Computed values

* C10H10F6BrN2P (C2/m): HSE06+D3 average distance from the Br site to its 2 nearest neighbors 2.079 Å
* GaLuCl6 (C2): r²SCAN+D3(BJ) calculated smallest direct gap 4.117 eV
* Ca2PbO4 (I4/mmm), on the lattice of Ca2ZrO4: HSE06 electron effective mass 0.39 m0
* SnBeNa2P2 (P3m1), lattice parameters set to Na2BeGeP2 values: SevenNet-l3i5 (machine-learned potential) Hill shear modulus 23.99 GPa, Young's modulus (Voigt–Reuss–Hill average) 63.85 GPa, elastic tensor component C11 140.5 GPa, elastic tensor component C12 69.25 GPa, elastic tensor component C13 30.50 GPa, elastic tensor component C33 73.07 GPa
* Sr3Au2Zn2As4 (P-3m1): PET-MAD-S 1.6 (machine-learned potential) elastic tensor component C44 26.41 GPa, Poisson's ratio (Hill) 0.263, v_L (polycrystal) 3.829 km/s, polycrystalline transverse sound velocity 2.170 km/s, Debye temperature Θ_D from the average sound velocity 249.2 K
* C12H10Cl2ZnN2O4 (P-1): r²SCAN calculated smallest direct gap 2.940 eV
* Co4Sc5Si (P4/mmm): vdW-DF-cx density of electronic states g(E) within roughly 0.2 eV on either side of the Fermi level 0.477 states/eV per atom, largest atomic spin magnetic moment 0.540 μB
* Nb3Mo3PbGe (R3), +3% uniaxial strain along [0001], other dimensions held: PET-OMat-S (machine-learned potential) E_strained − E_unstrained 12.12 meV atom⁻¹, σ (uniaxial, tension positive) 7.302 GPa
* Au4Nb (I4/m): PBEsol+DMFT calculated electronic band gap 0.00 eV
* ZrCr4Se8 (P-3m1): OFR2 magnetic moment per atom 0.87 μB/atom
* AgYS2O8 (C2/m), on the lattice of AgInS2O8: r²SCAN optical transition energy (median) 11.87 eV
* Ni2RhNb (P4/mmm): LDA (remark: doubtful: it includes the strain energy of another functional's geometry) formation energy from the elements -0.39 eV atom⁻¹
* SiSSe (P21/c), [001] axis strained uniaxially by +2%: rev-vdW-DF2 optical transition energy (median) 5.911 eV, E_strained − E_unstrained 1.460 meV atom⁻¹, σ (uniaxial, tension positive) 1.014 GPa
* Pt6TaGe (P4/mmm): PBEsol volume per atom 15.3 A^3/atom
* YSiO (R-3m): PBEsol polycrystalline transverse sound velocity 3.982 km/s, Debye temperature Θ_D from the average sound velocity 513.5 K
* Ga2Au2Y (P4/nmm): SevenNet-0 (machine-learned potential) (remark: without LO-TO splitting) maximum zone-center phonon frequency (no LO-TO splitting) 221 cm⁻¹
* AlInO3 (R3c), under biaxial strain of -2% in the (10-10) plane: r²SCAN volume per atom 9.9 A^3/atom
* B2 ZnY (Pm-3m): PBEsol (remark: without LO-TO splitting) maximum zone-center phonon frequency (no LO-TO splitting) 148 cm⁻¹
* TiFeAs (P-62m): rSCAN (remark: doubtful: it relaxed to a cell whose proportions differ from the given one's by over 8%) calculated electronic band gap 0.00 eV
* Ag2HgSbTe4 (I-42m): BEEF-vdW volume per atom 37.0 A^3/atom
* La2MgSiSe6 (R-3): LDA hole effective mass m_h* harmonically averaged over directions 0.444 m0
* BiInTe3 (R3m): r²SCAN+D4 volume per atom 33.5 A^3/atom
* LiAlSe2 (lithium aluminum selenide) (Cm): PET-MAD-S 1.6 (machine-learned potential) relative energy vs. I-42d ordering 133.6 meV atom⁻¹
* NiCoFeMn (I-4m2), under an applied pressure of 6 GPa: LDA μ_orb of the most magnetic element 0.038 μB
* PdCo3Ca2Ge2P2 (C2): r²SCAN average distance from the Co site to its 4 nearest neighbors 2.297 Å
* Pb2HgSnTe4 (R3m): PET-OMAD-S (machine-learned potential) frequency of the lowest Γ-point optical mode (negative values denote imaginary frequencies) 36.83 cm⁻¹
* Y2Pd2In (P4/mbm), on the lattice of Np2Pd2In: r²SCAN calculated electronic band gap 0.00 eV
* AuRbF6 (R-3), under biaxial strain of +1% in the (0001) plane: HSE06 (remark: doubtful: two programs disagree under PBEsol) average distance from each atom to its closest neighbor 2.050 Å
* β-lead dioxide, under biaxial strain of +1% in the (001) plane: r²SCAN calculated electronic band gap 0.00 eV [observed: unstrained PbO2 (β, P42/mnm): optical gap 1.7 eV]
* SnVTa2Se8 (P3m1), [11-20] axis strained uniaxially by -2%: HSE06 magnetic moment per atom 0.12 μB/atom
* Mn4YBaP4 (P4/mmm), under an applied pressure of 4.5 GPa: PBEsol ΔV/V -3.630 %
* NiPdPt2Co2 (P4mm), +1.5% (001) biaxial strain, out-of-plane dimension fixed: MACE-MPA-0 (machine-learned potential) E_strained − E_unstrained 8.338 meV atom⁻¹, mean in-plane stress σ_∥ (positive = tensile) 6.360 GPa